First-principles data

Crystal & System & Theory & Remark & Loss of infrared intensity per cell, expressed as that of a single line of equal height [km/mol] \\
\hline
Q³ α-cristobalite SiO$_{2}$(101) surface (4.9 SiOH nm⁻²) & loss peak (mostly the O-H stretch of hydrogen-bonded OH bonded to Si; the lower in wavenumber of 2 such) in the infrared difference spectrum (after less before, reacting groups only, field normal to the surface, 20 cm-1 line width) of the step Hf-O-H* + TiCl4 → Hf-O-TiCl3* + HCl (earlier: HfCl4 binds at O-H and loses Cl as HCl, then H2O replaces the grafted group's Cl with OH, releasing HCl (three times)), cell area 1.6 nm² & r²SCAN+rVV10 & not checked against measurements; the product may have lower forms & 71 \\